| Crystal | Symmetry | Case | Method | Remark | Result |
|---|---|---|---|---|---|
| BaCu4As2 | R-3m | r2SCAN structure | r²SCAN + spin-orbit coupling | - | Sharvin conductance per unit area through the (0001) plane 0.183 ×10¹⁵ S/m²; Sharvin conductance per unit area through the (10-10) plane 0.243 ×10¹⁵ S/m²; Sharvin conductance per unit area through the (11-20) plane 0.240 ×10¹⁵ S/m²; Sharvin conductance per unit area through the (10-11) plane 0.245 ×10¹⁵ S/m² |
| La3Pd4Si4 | Immm | r2SCAN structure, axes a < b < c | LAK | - | Sharvin conductance per unit area through the (111) plane 0.462 ×10¹⁵ S/m² |
| BaAuSn3 | I4mm | r2SCAN structure | r²SCAN | - | Sharvin conductance per unit area through the (001) plane 0.122 ×10¹⁵ S/m²; Sharvin conductance per unit area through the (100) plane 0.356 ×10¹⁵ S/m²; Sharvin conductance per unit area through the (110) plane 0.348 ×10¹⁵ S/m²; Sharvin conductance per unit area through the (101) plane 0.328 ×10¹⁵ S/m²; Sharvin conductance per unit area through the (111) plane 0.336 ×10¹⁵ S/m² |
| MAX-phase GaV<sub>2</sub>C | - | - | r²SCAN + spin-orbit coupling | not checked against measurements | Sharvin conductance per unit area through the (0001) plane 0.432 ×10¹⁵ S/m²; Sharvin conductance per unit area through the (10-10) plane 0.698 ×10¹⁵ S/m²; Sharvin conductance per unit area through the (11-20) plane 0.695 ×10¹⁵ S/m²; Sharvin conductance per unit area through the (10-11) plane 0.696 ×10¹⁵ S/m²; ⟨G/A⟩ in the ballistic limit, averaged over all plane normals 0.632 ×10¹⁵ S/m² |
| CaCu5-type Cu<sub>5</sub>Y | No. 191 | r2SCAN-optimized geometry | HSE06 | - | Sharvin conductance per unit area through the (0001) plane 0.959 ×10¹⁵ S/m²; Sharvin conductance per unit area through the (10-10) plane 0.598 ×10¹⁵ S/m²; Sharvin conductance per unit area through the (11-20) plane 0.630 ×10¹⁵ S/m²; Sharvin conductance per unit area through the (10-11) plane 0.873 ×10¹⁵ S/m² |
| rock-salt ScAs | No. 225 | r2SCAN-optimized geometry | HSE06 | - | Sharvin conductance per unit area through the (001) plane 0.118 ×10¹⁵ S/m²; Sharvin conductance per unit area through the (110) plane 0.121 ×10¹⁵ S/m²; Sharvin conductance per unit area through the (111) plane 0.123 ×10¹⁵ S/m² |
| In<sub>2</sub>IrLi | No. 225 | - | PBEsol | not checked against measurements | Sharvin conductance per unit area through the (001) plane 0.790 ×10¹⁵ S/m²; Sharvin conductance per unit area through the (110) plane 0.767 ×10¹⁵ S/m²; Sharvin conductance per unit area through the (111) plane 0.778 ×10¹⁵ S/m²; ⟨G/A⟩ in the ballistic limit, averaged over all plane normals 0.778 ×10¹⁵ S/m² |
| Pd<sub>5</sub>La<sub>3</sub>Si | No. 74 | geometry optimized at the r²SCAN level, axis convention a < c < b | HSE06 | - | Sharvin conductance per unit area through the (001) plane 0.218 ×10¹⁵ S/m²; Sharvin conductance per unit area through the (100) plane 0.276 ×10¹⁵ S/m²; Sharvin conductance per unit area through the (010) plane 0.223 ×10¹⁵ S/m²; Sharvin conductance per unit area through the (110) plane 0.265 ×10¹⁵ S/m²; Sharvin conductance per unit area through the (101) plane 0.256 ×10¹⁵ S/m²; Sharvin conductance per unit area through the (011) plane 0.227 ×10¹⁵ S/m² |
| YZn5 | P6/mmm | r2SCAN structure | PBEsol | - | Sharvin conductance per unit area through the (0001) plane 0.521 ×10¹⁵ S/m²; Sharvin conductance per unit area through the (10-10) plane 0.493 ×10¹⁵ S/m²; Sharvin conductance per unit area through the (11-20) plane 0.512 ×10¹⁵ S/m²; Sharvin conductance per unit area through the (10-11) plane 0.560 ×10¹⁵ S/m² |
| PdYSi | No. 59 | geometry optimized at the r²SCAN level, axis convention a < c < b | r²SCAN + spin-orbit coupling | - | Sharvin conductance per unit area through the (001) plane 0.198 ×10¹⁵ S/m²; Sharvin conductance per unit area through the (100) plane 0.382 ×10¹⁵ S/m²; Sharvin conductance per unit area through the (010) plane 0.261 ×10¹⁵ S/m²; Sharvin conductance per unit area through the (110) plane 0.369 ×10¹⁵ S/m²; Sharvin conductance per unit area through the (101) plane 0.345 ×10¹⁵ S/m²; Sharvin conductance per unit area through the (011) plane 0.234 ×10¹⁵ S/m² |
| Mo3Ni2N | P4132 | r2SCAN structure | r²SCAN + spin-orbit coupling | - | Sharvin conductance per unit area through the (001) plane 0.189 ×10¹⁵ S/m²; Sharvin conductance per unit area through the (110) plane 0.174 ×10¹⁵ S/m²; Sharvin conductance per unit area through the (111) plane 0.182 ×10¹⁵ S/m² |
| A15 IrV<sub>3</sub> | No. 223 | r2SCAN-optimized geometry | HSE06 | - | Sharvin conductance per unit area through the (001) plane 0.459 ×10¹⁵ S/m²; Sharvin conductance per unit area through the (110) plane 0.471 ×10¹⁵ S/m²; Sharvin conductance per unit area through the (111) plane 0.485 ×10¹⁵ S/m² |
| Rh3Pb2S2 | R-3m | r2SCAN structure | HSE06 | - | Sharvin conductance per unit area through the (0001) plane 0.261 ×10¹⁵ S/m²; Sharvin conductance per unit area through the (10-10) plane 0.315 ×10¹⁵ S/m²; Sharvin conductance per unit area through the (11-20) plane 0.318 ×10¹⁵ S/m²; Sharvin conductance per unit area through the (10-11) plane 0.318 ×10¹⁵ S/m² |
| K<sub>4</sub>P<sub>3</sub> | No. 63 | structure optimized with r2SCAN, axes chosen so that c > b > a | PBEsol | without dispersion, so weakly bound layers or chains may lie too far apart | Sharvin conductance per unit area through the (001) plane 0.0618 ×10¹⁵ S/m²; Sharvin conductance per unit area through the (100) plane 0.184 ×10¹⁵ S/m²; Sharvin conductance per unit area through the (010) plane 0.0225 ×10¹⁵ S/m²; Sharvin conductance per unit area through the (110) plane 0.168 ×10¹⁵ S/m²; Sharvin conductance per unit area through the (101) plane 0.174 ×10¹⁵ S/m²; Sharvin conductance per unit area through the (011) plane 0.0403 ×10¹⁵ S/m² |
| Au<sub>3</sub>Lu | No. 59 | geometry optimized at the r²SCAN level, axis convention a < c < b | PBEsol | - | Sharvin conductance per unit area through the (001) plane 0.415 ×10¹⁵ S/m²; Sharvin conductance per unit area through the (100) plane 0.553 ×10¹⁵ S/m²; Sharvin conductance per unit area through the (010) plane 0.586 ×10¹⁵ S/m²; Sharvin conductance per unit area through the (110) plane 0.553 ×10¹⁵ S/m²; Sharvin conductance per unit area through the (101) plane 0.513 ×10¹⁵ S/m²; Sharvin conductance per unit area through the (011) plane 0.529 ×10¹⁵ S/m² |
| RhSn | P213 | r2SCAN structure | LAK | - | Sharvin conductance per unit area through the (001) plane 0.150 ×10¹⁵ S/m²; Sharvin conductance per unit area through the (110) plane 0.152 ×10¹⁵ S/m²; Sharvin conductance per unit area through the (111) plane 0.153 ×10¹⁵ S/m² |
| SnIrZr | No. 190 | r2SCAN-optimized geometry | r²SCAN | - | Sharvin conductance per unit area through the (0001) plane 0.320 ×10¹⁵ S/m²; Sharvin conductance per unit area through the (10-10) plane 0.127 ×10¹⁵ S/m²; Sharvin conductance per unit area through the (11-20) plane 0.128 ×10¹⁵ S/m²; Sharvin conductance per unit area through the (10-11) plane 0.221 ×10¹⁵ S/m² |
| LaMgAg | P-62m | r2SCAN structure | HSE06 | - | Sharvin conductance per unit area through the (0001) plane 0.597 ×10¹⁵ S/m²; Sharvin conductance per unit area through the (10-10) plane 0.365 ×10¹⁵ S/m²; Sharvin conductance per unit area through the (11-20) plane 0.370 ×10¹⁵ S/m²; Sharvin conductance per unit area through the (10-11) plane 0.553 ×10¹⁵ S/m² |
| PbPd<sub>3</sub> | No. 221 | r2SCAN-optimized geometry | PBEsol | - | Sharvin conductance per unit area through the (001) plane 0.0961 ×10¹⁵ S/m²; Sharvin conductance per unit area through the (110) plane 0.107 ×10¹⁵ S/m²; Sharvin conductance per unit area through the (111) plane 0.106 ×10¹⁵ S/m² |
| Sn<sub>5</sub>Rh<sub>3</sub>Y<sub>2</sub> | No. 36 | geometry optimized at the r²SCAN level, axis convention a < c < b | LAK | - | Sharvin conductance per unit area through the (111) plane 0.468 ×10¹⁵ S/m² |
| Sn<sub>2</sub>Ta | No. 70 | structure optimized with r2SCAN, axes chosen so that c > b > a | LAK | - | Sharvin conductance per unit area through the (001) plane 0.331 ×10¹⁵ S/m²; Sharvin conductance per unit area through the (100) plane 0.397 ×10¹⁵ S/m²; Sharvin conductance per unit area through the (010) plane 0.443 ×10¹⁵ S/m²; Sharvin conductance per unit area through the (110) plane 0.413 ×10¹⁵ S/m²; Sharvin conductance per unit area through the (101) plane 0.390 ×10¹⁵ S/m²; Sharvin conductance per unit area through the (011) plane 0.436 ×10¹⁵ S/m² |
| PbCdNa<sub>2</sub> | No. 216 | r2SCAN-optimized geometry | HSE06 | - | Sharvin conductance per unit area through the (001) plane 0.129 ×10¹⁵ S/m²; Sharvin conductance per unit area through the (110) plane 0.123 ×10¹⁵ S/m²; Sharvin conductance per unit area through the (111) plane 0.121 ×10¹⁵ S/m² |
| Ru<sub>3</sub>LuB<sub>2</sub> | No. 191 | r2SCAN-optimized geometry | HSE06 | - | Sharvin conductance per unit area through the (0001) plane 0.893 ×10¹⁵ S/m²; Sharvin conductance per unit area through the (10-10) plane 0.624 ×10¹⁵ S/m²; Sharvin conductance per unit area through the (11-20) plane 0.635 ×10¹⁵ S/m²; Sharvin conductance per unit area through the (10-11) plane 0.818 ×10¹⁵ S/m² |
| In<sub>2</sub>NiY | No. 63 | geometry optimized at the r²SCAN level, axis convention a < c < b | r²SCAN | - | Sharvin conductance per unit area through the (111) plane 0.432 ×10¹⁵ S/m² |